Calculated properties

Task: estimate the HISS result for a Si dangling bond back-bonded to three Si atoms near the HfSiO₄/Si(001) interface (0.6 Å into the Si from interface 1, the upper (001) face of Si against HfSiO4, total charge +1, reaction: Si-H + H in a bond of the channel → bare Si + H2) (remark: one path at one site in one model; the H2 is bound to the site; the same calculation in HSE06 missed its lab check).
Answer: energy of the transition state relative to the neutral dangling bond alone, H2 in the gas and a hole at the valence edge of Si 0.22 eV and energy of the final state relative to the neutral dangling bond alone, H2 in the gas and a hole at the valence edge of Si -0.35 eV